An O atom (bonded to 2 Ga and 1 Zn; 3.95 Å from the defect) at interstitial H (charge +1; as a hydroxyl; nearest metals Ga at 2.3 Å, Zn at 2.4 Å, Ga at 2.5 Å, Ga at 2.5 Å and Zn at 2.6 Å) in non-crystalline Ga-Zn oxide of metal composition Ga:Zn = 2:1 was studied in DFT-r2SCAN (remark: such values missed their lab check; a learned potential made the glass; the sign means little, as η is near 1), where its NQCC C_Q for ¹⁷O equals -4.84 MHz and its EFG tensor asymmetry equals 0.98. An O atom (bonded to 1 In and 3 Zn at 1.96 to 2.12 Å) in amorphous oxide with a metal composition of In:Ga:Zn = 5:1:6 (defect-free, quenched sample 5) was studied in HSE06 on r²SCAN geometries (remark: such values missed their lab check; a learned potential made the glass), where its NQCC C_Q for ¹⁷O equals 2.16 MHz. An O atom (bonded to 1 In and 2 Ga; 3.42 Å from the defect) at an O vacancy holding one H (charge +1; as H on metal; the missing O was bonded to 3 In and 1 Zn; nearest metals In at 2.1 Å, In at 2.2 Å, Zn at 2.2 Å, In at 2.4 Å and Ga at 2.9 Å) in amorphous oxide with a metal composition of In:Ga:Zn = 3:1:1 was studied in HSE06 on r²SCAN geometries (remark: such values missed their lab check; a learned potential made the glass), where its NQCC C_Q for ¹⁷O equals 5.51 MHz. An O atom (bonded to 2 In and 2 Zn at 1.98 to 2.15 Å) in non-crystalline In-Zn oxide of metal composition In:Zn = 2:1 (defect-free, quenched sample 4) was studied in DFT-r2SCAN (remark: such values missed their lab check; a learned potential made the glass), where its NQCC C_Q for ¹⁷O equals -1.76 MHz and its EFG tensor asymmetry equals 0.09. Within LAK on r²SCAN geometries, an O atom (bonded to 1 In and 2 Ga; to 1 In, 2 Ga and 1 Zn without the defect; 3.12 Å from the defect) at an O vacancy (charge +2; the missing O was bonded to 1 In, 1 Ga and 2 Zn; nearest metals Zn at 1.9 Å, Ga at 2.2 Å, In at 2.6 Å, Zn at 2.7 Å and Zn at 3.0 Å) in amorphous InGaZnO4 of low density (4.75 g/cm³) (remark: such values missed their lab check; a learned potential made the glass; includes a lasting rearrangement of the glass; the sign means little, as η is near 1) is found to have a NQCC C_Q for ¹⁷O of -3.58 MHz. Within LAK on r²SCAN geometries, an O atom (bonded to 3 In; 2.80 Å from the defect) at interstitial H (charge -1; as H on metal; nearest metals In at 1.8 Å, In at 2.1 Å, In at 2.8 Å, In at 2.9 Å and In at 3.5 Å) in amorphous In-Ga oxide (In:Ga = 3:1) (remark: such values missed their lab check; a learned potential made the glass; usually not the lowest form at this charge) is found to have a NQCC C_Q for ¹⁷O of 4.92 MHz. Within HSE06 on r²SCAN geometries, an O atom (bonded to 3 In and 1 Ga at 1.92 to 2.36 Å) in amorphous oxide with a metal composition of In:Ga:Zn = 2:1:1 (defect-free, quenched sample 8) (remark: such values missed their lab check; a learned potential made the glass; the sign means little, as η is near 1) is found to have a NQCC C_Q for ¹⁷O of 3.66 MHz. An O atom (bonded to 1 In and 3 Zn; to 2 In and 2 Zn without the defect; 2.64 Å from the defect) at an O vacancy (charge 0; the missing O was bonded to 4 Zn; nearest metals Zn at 1.2 Å, Zn at 1.5 Å, Zn at 2.6 Å, Zn at 3.0 Å and Zn at 3.0 Å) in amorphous In-Zn oxide (In:Zn = 1:3) was studied in LAK on r²SCAN geometries (remark: such values missed their lab check; a learned potential made the glass; it may ionize in a larger cell; includes a lasting rearrangement of the glass), where its NQCC C_Q for ¹⁷O equals -2.12 MHz. Within LAK on r²SCAN geometries, an O atom (bonded to 3 Ga; 2.95 Å from the defect) at an O vacancy (charge +2; the missing O was bonded to 1 Ga and 2 Zn; nearest metals Zn at 2.5 Å, Zn at 2.5 Å, Ga at 2.8 Å, Ga at 3.1 Å and Ga at 3.4 Å) in non-crystalline Ga-Zn oxide of metal composition Ga:Zn = 1:1 (remark: such values missed their lab check; a learned potential made the glass; includes a lasting rearrangement of the glass) is found to have a NQCC C_Q for ¹⁷O of 5.61 MHz. Within HSE06 on r²SCAN geometries, an O atom (bonded to 2 In and 1 Ga at 1.84 to 2.16 Å) in amorphous oxide with a metal composition of In:Ga:Zn = 3:2:1 (defect-free, quenched sample 7) (remark: such values missed their lab check; a learned potential made the glass) is found to have a NQCC C_Q for ¹⁷O of 2.75 MHz. An O atom (of a hydroxyl; neighbours Ga at 1.93 Å (which has 5 O), In at 2.34 Å (6 O), In at 2.40 Å (5 O); H at 0.984 Å; 0.98 Å from the defect) at interstitial H (charge -1; as a hydroxyl; nearest metals Ga at 2.4 Å, In at 2.5 Å, In at 2.7 Å, In at 2.9 Å and In at 3.0 Å) in amorphous In-Ga oxide (In:Ga = 2:1) was studied in LAK on r²SCAN geometries (remark: such values missed their lab check; a learned potential made the glass; the structure isn't a minimum in HSE06; it may ionize in a larger cell; metals trap two of the electrons, and in HSE06 such forms are almost never as stable as charge +1), where its NQCC C_Q for ¹⁷O equals -5.93 MHz and its EFG tensor asymmetry equals 0.63. An O atom (bonded to 2 In and 1 Ga at 1.80 to 2.16 Å) in non-crystalline In-Ga oxide of metal composition In:Ga = 1:2 (defect-free, quenched sample 4) was studied in DFT-r2SCAN (remark: such values missed their lab check; a learned potential made the glass), where its NQCC C_Q for ¹⁷O equals 4.30 MHz and its EFG tensor asymmetry equals 0.36. Within HSE06 on r²SCAN geometries, an O atom (bonded to 1 In, 1 Ga and 2 Zn; 2.85 Å from the defect) at an O vacancy holding one H (charge +1; as H on metal; the missing O was bonded to 2 In and 1 Ga; nearest metals In at 2.1 Å, In at 2.3 Å, Ga at 2.7 Å, Zn at 3.0 Å and Ga at 3.2 Å) in amorphous oxide with a metal composition of In:Ga:Zn = 2:1:3 (remark: such values missed their lab check; a learned potential made the glass; includes a lasting rearrangement of the glass; the sign means little, as η is near 1) is found to have a NQCC C_Q for ¹⁷O of -2.16 MHz. Within LAK on r²SCAN geometries, an O atom (bonded to 1 Ga and 2 Zn; 3.02 Å from the defect) at interstitial H (charge +1; as a hydroxyl; nearest metals Zn at 2.4 Å, Ga at 2.5 Å, Zn at 2.6 Å, Ga at 2.6 Å and Zn at 2.8 Å) in non-crystalline Ga-Zn oxide of metal composition Ga:Zn = 1:5 (remark: such values missed their lab check; a learned potential made the glass) is found to have a NQCC C_Q for ¹⁷O of 3.47 MHz. An O atom (bonded to 3 In at 2.05 to 2.08 Å) in glassy In2O3 (defect-free, quenched sample 5) was studied in DFT-r2SCAN (remark: such values missed their lab check; a learned potential made the glass), where its NQCC C_Q for ¹⁷O equals 4.99 MHz and its EFG tensor asymmetry equals 0.51. Within DFT-r2SCAN, an O atom (bonded to 1 In and 2 Ga at 1.91 to 2.15 Å) in amorphous In-Ga-Zn oxide (In:Ga:Zn = 1:2:1) (defect-free, quenched sample 8) (remark: such values missed their lab check; a learned potential made the glass) is found to have a NQCC C_Q for ¹⁷O of 6.77 MHz and an EFG tensor asymmetry of 0.23. An O atom (bonded to 4 Zn; 3.02 Å from the defect) at two interstitial H from a split H2 (charge 0; as one H on metal and a hydroxyl; the metals nearest to either H are Zn at 1.7 Å, Zn at 1.7 Å, Zn at 2.3 Å, Zn at 2.4 Å and Zn at 2.6 Å) in non-crystalline In-Zn oxide of metal composition In:Zn = 1:5 was studied in DFT-r2SCAN (remark: such values missed their lab check; a learned potential made the glass), where its NQCC C_Q for ¹⁷O equals 2.89 MHz and its EFG tensor asymmetry equals 0.45. An O atom (bonded to 1 In and 2 Ga; 2.78 Å from the defect) at interstitial H (charge -1; as H on metal; nearest metals Ga at 1.5 Å, Ga at 2.3 Å, Ga at 2.9 Å, Ga at 3.3 Å and In at 3.4 Å) in non-crystalline In-Ga oxide of metal composition In:Ga = 1:5 was studied in LAK on r²SCAN geometries (remark: such values missed their lab check; a learned potential made the glass; usually not the lowest form at this charge), where its NQCC C_Q for ¹⁷O equals 4.72 MHz. An O atom (bonded to 1 In and 2 Ga; to 2 In and 1 Ga without the defect; 2.58 Å from the defect) at an O vacancy holding two H (charge 0; as two H on metals; the missing O was bonded to 3 Ga; nearest metals Ga at 2.1 Å, Ga at 2.3 Å, Ga at 2.9 Å, Zn at 3.0 Å and Ga at 3.2 Å) in amorphous oxide with a metal composition of In:Ga:Zn = 1:4:1 was studied in LAK on r²SCAN geometries (remark: such values missed their lab check; a learned potential made the glass; includes a lasting rearrangement of the glass), where its NQCC C_Q for ¹⁷O equals 3.05 MHz. An O atom (bonded to 3 In and 1 Zn; 3.06 Å from the defect) at interstitial H (charge -1; as H on metal; nearest metals In at 1.8 Å, In at 2.1 Å, In at 2.8 Å, In at 3.1 Å and In at 3.2 Å) in amorphous In-Zn oxide (In:Zn = 5:1) was studied in DFT-r2SCAN (remark: such values missed their lab check; a learned potential made the glass; usually not the lowest form at this charge), where its NQCC C_Q for ¹⁷O equals 2.33 MHz and its EFG tensor asymmetry equals 0.78. An O atom (bonded to 1 In and 3 Zn at 1.96 to 2.22 Å) in amorphous oxide with a metal composition of In:Ga:Zn = 1:1:2 (defect-free, quenched sample 7) was studied in HSE06 on r²SCAN geometries (remark: such values missed their lab check; a learned potential made the glass), where its NQCC C_Q for ¹⁷O equals 2.65 MHz. An O atom (bonded to 1 In and 3 Zn at 1.91 to 2.08 Å) in non-crystalline In-Zn oxide of metal composition In:Zn = 1:2 (defect-free, quenched sample 7) was studied in HSE06 on r²SCAN geometries (remark: such values missed their lab check; a learned potential made the glass), where its NQCC C_Q for ¹⁷O equals -1.22 MHz. Within DFT-r2SCAN, an O atom (neighbours Zn at 1.89 Å (which has 2 O), Zn at 1.92 Å (4 O), Zn at 1.95 Å (4 O); 2.8 Å from the defect) at an O vacancy (charge 0; the missing O was bonded to 4 Zn; nearest metals Zn at 1.4 Å, Zn at 1.4 Å, Zn at 1.7 Å, Zn at 3.1 Å and Zn at 3.4 Å) in non-crystalline Ga-Zn oxide of metal composition Ga:Zn = 1:2 (remark: such values missed their lab check; a learned potential made the glass; the sign means little, as η is near 1) is found to have a NQCC C_Q for ¹⁷O of 4.19 MHz and an EFG tensor asymmetry of 0.93. An O atom (of a hydroxyl; neighbours In at 2.12 Å (which has 6 O), In at 2.12 Å (5 O), In at 2.64 Å (6 O); H at 0.972 Å; 0.97 Å from the defect) at two interstitial H from a split H2 (charge 0; as one H on metal and a hydroxyl; the metals nearest to either H are In at 1.8 Å, Ga at 2.3 Å, In at 2.7 Å, In at 2.7 Å and In at 2.8 Å) in amorphous In-Ga oxide (In:Ga = 1:1) was studied in HSE06 on r²SCAN geometries (remark: such values missed their lab check; a learned potential made the glass), where its NQCC C_Q for ¹⁷O equals -5.67 MHz and its EFG tensor asymmetry equals 0.74. Within DFT-r2SCAN, an O atom (bonded to 2 In and 1 Zn; 2.55 Å from the defect) at an O vacancy with one H 2.4 Å away (charge -1; as H on metal; the missing O was bonded to 2 In, 1 Ga and 1 Zn; the metals nearest to the vacant site are In at 1.5 Å, In at 1.8 Å, Zn at 2.6 Å, Ga at 2.9 Å and Zn at 3.7 Å) in amorphous oxide with a metal composition of In:Ga:Zn = 5:1:3 (remark: such values missed their lab check; a learned potential made the glass; it may ionize in a larger cell; metals trap two of the electrons, and in HSE06 such forms are almost never as stable as charge +1) is found to have a NQCC C_Q for ¹⁷O of 5.05 MHz and an EFG tensor asymmetry of 0.41. Within HSE06 on r²SCAN geometries, an O atom (bonded to 4 Zn at 1.93 to 2.20 Å) in amorphous oxide with a metal composition of In:Ga:Zn = 1:3:6 (defect-free, quenched sample 6) (remark: such values missed their lab check; a learned potential made the glass; the sign means little, as η is near 1) is found to have a NQCC C_Q for ¹⁷O of -1.31 MHz. An O atom (bonded to 3 In and 1 Zn; 3.98 Å from the defect) at an O vacancy (charge +2; the missing O was bonded to 4 In; nearest metals In at 2.1 Å, In at 2.2 Å, In at 2.5 Å, In at 2.7 Å and In at 3.0 Å) in amorphous In-Ga-Zn oxide (In:Ga:Zn = 10:1:1) was studied in DFT-r2SCAN (remark: such values missed their lab check; a learned potential made the glass; includes a lasting rearrangement of the glass), where its NQCC C_Q for ¹⁷O equals 2.05 MHz and its EFG tensor asymmetry equals 0.52. An O atom (bonded to 1 In and 2 Ga at 1.85 to 2.15 Å) in amorphous In-Ga-Zn oxide (In:Ga:Zn = 1:3:2) (defect-free, quenched sample 6) was studied in DFT-r2SCAN (remark: such values missed their lab check; a learned potential made the glass), where its NQCC C_Q for ¹⁷O equals 4.90 MHz and its EFG tensor asymmetry equals 0.69. Within HSE06 on r²SCAN geometries, an O atom (bonded to 2 Ga and 1 Zn; to 3 Ga and 1 Zn without the defect; 2.87 Å from the defect) at an O vacancy holding two H (charge +2; as one H on metal and a hydroxyl; the missing O was bonded to 3 Ga; nearest metals Ga at 1.6 Å, Ga at 2.6 Å, Ga at 3.0 Å, Ga at 3.3 Å and Ga at 3.3 Å) in amorphous Ga-Zn oxide (Ga:Zn = 5:1) (remark: such values missed their lab check; a learned potential made the glass) is found to have a NQCC C_Q for ¹⁷O of 4.80 MHz. Within DFT-r2SCAN, an O atom (bonded to 2 Ga and 1 Zn; 3.60 Å from the defect) at interstitial H (charge -1; as H on metal; nearest metals Ga at 1.5 Å, Ga at 2.5 Å, Ga at 2.7 Å, In at 2.9 Å and In at 3.2 Å) in amorphous oxide with a metal composition of In:Ga:Zn = 2:3:1 (remark: such values missed their lab check; a learned potential made the glass; usually not the lowest form at this charge) is found to have a NQCC C_Q for ¹⁷O of 4.59 MHz and an EFG tensor asymmetry of 0.67. An O atom (bonded to 3 Ga at 1.90 to 2.12 Å) in glassy Ga2O3 (defect-free, quenched sample 7) was studied in DFT-r2SCAN (remark: such values missed their lab check; a learned potential made the glass), where its NQCC C_Q for ¹⁷O equals 5.25 MHz and its EFG tensor asymmetry equals 0.63. Within DFT-r2SCAN, an O atom (bonded to 3 In; 3.26 Å from the defect) at an O vacancy (charge 0; the missing O was bonded to 1 In and 3 Zn; nearest metals In at 1.9 Å, Zn at 2.0 Å, Zn at 2.3 Å, Zn at 2.4 Å and In at 2.9 Å) in non-crystalline In-Zn oxide of metal composition In:Zn = 1:1 (remark: such values missed their lab check; a learned potential made the glass; it may ionize in a larger cell) is found to have a NQCC C_Q for ¹⁷O of 2.77 MHz and an EFG tensor asymmetry of 0.24.